- Zr<sub>3</sub>Ni<sub>2</sub>Cu in Cmmm, #65: r²SCAN volumetric mass density 7.568 g/cm³, average nearest-neighbour interatomic distance 2.706 Å, unit-cell edge length a 4.443 Å, length of lattice vector b 13.93 Å, lattice constant c 3.222 Å, mean distance between the nickel site and the 8 closest atoms 2.781 Å
- Re<sub>3</sub>WTe<sub>2</sub>S<sub>2</sub>Se<sub>4</sub> in Pm, #6: r²SCAN+rVV10 volumetric mass density 8.840 g/cm³, average nearest-neighbour interatomic distance 2.499 Å, unit-cell edge length a 5.984 Å, length of lattice vector b 3.203 Å, lattice constant c 13.52 Å, angle β between the conventional lattice vectors a and c 92.28 °
- Mg<sub>4</sub>CuSe<sub>5</sub> in Immm, #71: r²SCAN volumetric mass density 4.675 g/cm³, average nearest-neighbour interatomic distance 2.671 Å, unit-cell edge length a 3.820 Å, length of lattice vector b 5.371 Å, lattice constant c 19.24 Å, mean distance between the selenium site and the 6 closest atoms 2.703 Å
- Mg<sub>2</sub>SiO<sub>4</sub> in C2/m, #12: r²SCAN volumetric mass density 3.683 g/cm³, average nearest-neighbour interatomic distance 1.826 Å, unit-cell edge length a 10.07 Å, length of lattice vector b 2.851 Å, lattice constant c 5.065 Å, angle β between the conventional lattice vectors a and c 119.3 ° [experimental value: Mg2SiO4 (orthorhombic, Pnma): density 3.21 g/cm³ (298 K)]
- Mn<sub>2</sub>CoGa in P4/mmm, #123: PBEsol volumetric mass density 8.134 g/cm³, average nearest-neighbour interatomic distance 2.516 Å, unit-cell edge length a 3.967 Å, lattice constant c 3.095 Å, mean distance between the cobalt site and the 12 closest atoms 2.612 Å
- LiGaCl<sub>4</sub> in I-4, #82: PBEsol volumetric mass density 2.233 g/cm³, average nearest-neighbour interatomic distance 2.239 Å, unit-cell edge length a 5.719 Å, lattice constant c 9.932 Å, mean distance between the lithium site and the 4 closest atoms 2.385 Å
- Hg<sub>7</sub>S<sub>2</sub>Te<sub>5</sub> in R3m, #160: r²SCAN volumetric mass density 7.620 g/cm³, average nearest-neighbour interatomic distance 2.727 Å, unit-cell edge length a 4.527 Å, lattice constant c 77.57 Å, mean distance between the mercury site and the 4 closest atoms 2.775 Å
- BaSrAg<sub>2</sub>O<sub>8</sub> in P1, #1: r²SCAN volumetric mass density 5.208 g/cm³, average nearest-neighbour interatomic distance 1.848 Å, unit-cell edge length a 4.681 Å, length of lattice vector b 6.016 Å, lattice constant c 6.594 Å, mean distance between the silver site and the 4 closest atoms 2.023 Å
- Pt<sub>3</sub>SiGe<sub>4</sub> in Pm, #6: r²SCAN volumetric mass density 10.55 g/cm³, average nearest-neighbour interatomic distance 2.467 Å, unit-cell edge length a 5.372 Å, length of lattice vector b 3.773 Å, lattice constant c 7.095 Å, angle β between the conventional lattice vectors a and c 98.47 °
- PbHgSe<sub>2</sub> in I-42d, #122: PBEsol volumetric mass density 6.966 g/cm³, average nearest-neighbour interatomic distance 2.739 Å, unit-cell edge length a 6.528 Å, lattice constant c 12.66 Å, mean distance between the lead site and the 4 closest atoms 2.935 Å
- Y<sub>5</sub>CoLi<sub>4</sub> in P4/mmm, #123: r²SCAN volumetric mass density 3.582 g/cm³, average nearest-neighbour interatomic distance 3.144 Å, unit-cell edge length a 3.581 Å, lattice constant c 19.20 Å, mean radius of the first coordination shell around the lithium site 3.346 Å
- NaPb<sub>2</sub>Fe<sub>2</sub>N<sub>3</sub> in C2/c, #15: r²SCAN volumetric mass density 6.498 g/cm³, average nearest-neighbour interatomic distance 2.049 Å, unit-cell edge length a 6.361 Å, length of lattice vector b 13.04 Å, lattice constant c 7.594 Å, angle β between the conventional lattice vectors a and c 106.4 °